Calculated properties

Within r2SCAN on r2SCAN+rVV10 geometries, a Pca2_1 ZrO<sub>2</sub> (111) slab in vacuum (4 cation layers) (polar c axis, 46 Å² surface cell with 4 H<sub>2</sub>O adsorbed per face and 1 H⁺ moved from the P+ face to the P− face) (remark: not checked against measurements) is found to have a surface energy (mean of both faces, relative to the crystal and free H2O at 0 K) of -0.34 J/m2, an energy relative to the bulk monoclinic (P21/c) phase and free H2O at 0 K of -70.4 meV per cation, an energy of the crystal that it was cut from relative to the bulk monoclinic (P21/c) phase of 50.0 meV per cation and an energy change from the bare film (per cell, taking up H2O, negative if favorable) of -9.461 eV.
an unsupported (001) nanosheet comprising 2 cationic layers of m-Hf<sub>0.5</sub>Zr<sub>0.5</sub>O<sub>2</sub> (P21/c) (clean surfaces, Hf and Zr occupying alternate lattice planes) was studied in one-shot HSE06 on r2SCAN+rVV10 orbitals and geometries (remark: not checked against measurements; it may have no barrier to the lower form; only metastable), where its surface energy (mean of both faces) equals 1.77 J/m2 and its energy relative to the bulk monoclinic (P21/c) phase equals 1471.0 meV per cation.
a free-standing (0001) film of 6 cation layers cut from hexagonal (P-3m1) La2O3 (indexed on a 3.9 × 3.9 × 6.1 Å cell, bare) was studied in r2SCAN on r2SCAN+rVV10 geometries (remark: not checked against measurements), where its surface energy (mean of both faces) equals 0.79 J/m2, its energy relative to the bulk hexagonal (P-3m1) phase equals 220.1 meV per cation and its magnitude of the difference between its faces' vacuum levels equals 0.00 eV.
an unsupported (110) thin film of polar orthorhombic HfO<sub>2</sub> (space group Pmn21) with a thickness of 5 metal-atom layers (indexed with a = 3.4 Å, b = 5.1 Å, c = 3.8 Å, no adsorbates) was studied in r2SCAN+rVV10 (remark: not checked against measurements), where its surface energy (mean of both faces) equals 1.66 J/m2, its energy relative to the bulk monoclinic (P21/c) phase equals 593.0 meV per cation, its energy of the crystal that it was cut from relative to the bulk monoclinic (P21/c) phase equals 109.9 meV per cation and its magnitude of the difference between its faces' vacuum levels equals 0.00 eV.
Within LDA on r2SCAN+rVV10 geometries, a self-standing CeO<sub>2</sub>(110) film of 9 cationic layers derived from the bulk Fm-3m fluorite structure (nothing adsorbed on either face) (remark: not checked against measurements) is found to have a surface energy (mean of both faces) of 1.34 J/m2, an energy relative to the bulk cubic (fluorite, Fm-3m) phase of 387.9 meV per cation and a magnitude of the difference between its faces' vacuum levels of 0.00 eV.
The (553) surface of NiSi2 (fluorite structure, unreconstructed, terrace ending in a whole Si-Ni-Si layer, vicinal to (111), second lowest-energy edge termination in PBEsol at midway chemical potentials, whose least coordinated atom is Ni with 4 neighbours, with 1 fewer Si atom per period than the crystal and its terraces would have) was studied in PBEsol (remark: not checked against measurements), where its surface energy (chemical potentials midway between the pure elements' limits) equals 1.44 J/m2.
a free-standing θ-Al<sub>2</sub>O<sub>3</sub>(001) slab (C2/m) with 3 cation layers (indexed with a = 11.8 Å, b = 2.9 Å, c = 5.6 Å, no adsorbates) was studied in r2SCAN+rVV10 (remark: not checked against measurements), where its surface energy (mean of both faces) equals 2.27 J/m2, its energy relative to the bulk α (corundum, R-3c) phase equals 885.6 meV per cation, its energy of the crystal that it was cut from relative to the bulk α (corundum, R-3c) phase equals 76.9 meV per cation and its magnitude of the difference between its faces' vacuum levels equals 0.64 eV.
Within PBEsol on r2SCAN+rVV10 geometries, a free-standing (0001) film of 3 cation layers cut from wurtzite (P63mc) ZnO (2×2 cell, with 2 × (F⁻ added on the positive face and H⁺ added on the negative face) per 36 Å² cell) (remark: not checked against measurements) is found to have a surface energy (mean of both faces, relative to the crystal and free HF at 0 K) of 0.32 J/m2 and an energy relative to the bulk wurtzite (P63mc) phase and free HF at 0 K of 121.9 meV per cation.
The (10-11) face of NbSi<sub>2</sub> in P6<sub>4</sub>22, hexagonal (outer planes as cut: NbSi/Si/Si2/Si at depths of 0.0/0.5/1.2/1.8 Å) was studied in RPBE//rev-vdW-DF2 (remark: not checked against measurements), where its surface energy (at mid-range chemical potentials) equals 2.03 J/m2.
the 10-cation-layer rutile (P42/mnm) TiO<sub>2</sub>(001) slab in vacuum (2 by 2 cell, each surface having taken up 4 H<sub>2</sub>O for every 84 Å²) was studied in one-shot HSE06 on r2SCAN+rVV10 orbitals and geometries (remark: the same calculation in r2SCAN+rVV10 missed its lab check), where its surface energy (mean of both faces, relative to the crystal and free H2O at 0 K) equals 0.33 J/m2 and its energy change from the bare film (per H2O taken up, negative if favorable) equals -1.297 eV.
Within r2SCAN+rVV10//rev-vdW-DF2, the (1 0 0) face of VAl<sub>3</sub> in I4/mmm, tetragonal (axes: 3.8 × 3.8 × 8.3 Å) (remark: not checked against measurements) is found to have a surface energy of 2.20 J/m2.
Within r2SCAN+rVV10//rev-vdW-DF2, the (102) surface of IrSi in Pnma (outer planes as cut: Si/Ir/Si/Ir at depths of 0.0/0.1/0.4/1.0 Å, axes: 5.6 × 3.3 × 6.3 Å) (remark: not checked against measurements) is found to have a surface energy of 3.26 J/m2.